{"compound": "orthorhombic Ta5Ti3C8", "space_group": "C222", "system": "Ti_Ta^{0} center (site 2 of 4), periodic cell with 32 atoms", "method": "DFT (r2SCAN)", "mean radial shift ⟨Δr⟩ of the defect's first neighbours (negative if inward) [angstrom]": -0.011, "maximum atomic displacement in the host lattice [angstrom]": 0.019}
{"compound": "cubic TiNbF6", "space_group": "Fm-3m", "system": "Ti_Nb^{0} center, periodic cell with 32 atoms", "method": "DFT (r2SCAN)", "mean radial shift ⟨Δr⟩ of the defect's first neighbours (negative if inward) [angstrom]": -0.088, "maximum atomic displacement in the host lattice [angstrom]": 0.088}
{"compound": "rhombohedral ordered SnGe1.5Si0.5N4", "space_group": "R3m", "system": "V_Sn^{0} center (6-fold site), periodic cell with 28 atoms", "method": "DFT (r2SCAN)", "mean radial shift ⟨Δr⟩ of the defect's first neighbours (negative if inward) [angstrom]": 0.024, "maximum atomic displacement in the host lattice [angstrom]": 0.092}
{"compound": "trigonal Nb3Mn5Co3Al", "space_group": "P3m1", "system": "V_Nb^{0} center (next to 3 Al, 6 Co, 6 Mn and 1 Nb), periodic cell with 36 atoms", "method": "DFT (r2SCAN)", "remark": "doubtful", "mean radial shift ⟨Δr⟩ of the defect's first neighbours (negative if inward) [angstrom]": -0.015, "maximum atomic displacement in the host lattice [angstrom]": 0.213}
{"compound": "trigonal ScCu8Sn3", "space_group": "P3m1", "system": "V_Cu^{0} center (site 4 of 4), periodic cell with 36 atoms", "method": "DFT (r2SCAN)", "mean radial shift ⟨Δr⟩ of the defect's first neighbours (negative if inward) [angstrom]": -0.028, "maximum atomic displacement in the host lattice [angstrom]": 0.079}
{"compound": "La3CuN3", "space_group": "P4/mmm", "system": "neutral N vacancy (next to 1 Cu), 28-atom cell", "method": "DFT (r2SCAN)", "mean radial shift ⟨Δr⟩ of the defect's first neighbours (negative if inward) [angstrom]": -0.048, "maximum atomic displacement in the host lattice [angstrom]": 0.089}
{"compound": "monoclinic PdAgO2", "space_group": "C2/m", "system": "Ag_Pd^{0} center (6-fold site), periodic cell with 24 atoms", "method": "DFT (r2SCAN)", "mean radial shift ⟨Δr⟩ of the defect's first neighbours (negative if inward) [angstrom]": 0.082, "maximum atomic displacement in the host lattice [angstrom]": 0.152}
{"compound": "orthorhombic Sr2CaMoN4", "space_group": "Pmn2_1", "system": "Ca_Sr^{0} center, periodic cell with 32 atoms", "method": "hybrid DFT (HSE06)", "mean radial shift ⟨Δr⟩ of the defect's first neighbours (negative if inward) [angstrom]": -0.102, "maximum atomic displacement in the host lattice [angstrom]": 0.163}
{"compound": "tetragonal ScZrSi", "space_group": "P4/nmm", "system": "V_Zr^{0} center, periodic cell with 24 atoms", "method": "DFT (r2SCAN)", "mean radial shift ⟨Δr⟩ of the defect's first neighbours (negative if inward) [angstrom]": -0.109, "maximum atomic displacement in the host lattice [angstrom]": 0.303}
{"compound": "rhombohedral Ca3CoRhO6", "space_group": "R-3c", "system": "V_Co^{0} center, periodic cell with 44 atoms", "method": "DFT (r2SCAN)", "mean radial shift ⟨Δr⟩ of the defect's first neighbours (negative if inward) [angstrom]": 0.217, "maximum atomic displacement in the host lattice [angstrom]": 0.241}
{"compound": "tetragonal LaYBC2", "space_group": "I4mm", "system": "B_C^{0} center (site 2 of 2), periodic cell with 25 atoms", "method": "DFT (r2SCAN)", "mean radial shift ⟨Δr⟩ of the defect's first neighbours (negative if inward) [angstrom]": 0.150, "maximum atomic displacement in the host lattice [angstrom]": 0.150}
{"compound": "tetragonal La3Si2N3O4", "space_group": "I-4m2", "system": "V_La^{0} center (12-fold site), periodic cell with 60 atoms", "method": "DFT (r2SCAN)", "mean radial shift ⟨Δr⟩ of the defect's first neighbours (negative if inward) [angstrom]": 0.047, "maximum atomic displacement in the host lattice [angstrom]": 0.196}
{"compound": "cubic SrAuBi", "space_group": "F-43m", "system": "V_Sr^{0} center, periodic cell with 24 atoms", "method": "DFT (r2SCAN)", "remark": "doubtful: two programs disagree under PBEsol", "mean radial shift ⟨Δr⟩ of the defect's first neighbours (negative if inward) [angstrom]": -0.699}
{"compound": "HfRu3C", "space_group": "Pm-3m", "system": "neutral C vacancy, 40-atom cell", "method": "DFT (r2SCAN)", "mean radial shift ⟨Δr⟩ of the defect's first neighbours (negative if inward) [angstrom]": -0.008, "maximum atomic displacement in the host lattice [angstrom]": 0.077}
{"compound": "Cs2KCdF6", "space_group": "C2/m", "system": "neutral K-on-Cs antisite, 30-atom cell", "method": "DFT-PBEsol", "mean radial shift ⟨Δr⟩ of the defect's first neighbours (negative if inward) [angstrom]": -0.042, "maximum atomic displacement in the host lattice [angstrom]": 0.446}
{"compound": "tetragonal Hf4CN3", "space_group": "P4/mmm", "system": "N_C^{0} center, periodic cell with 32 atoms", "method": "DFT (r2SCAN)", "mean radial shift ⟨Δr⟩ of the defect's first neighbours (negative if inward) [angstrom]": 0.023, "maximum atomic displacement in the host lattice [angstrom]": 0.038}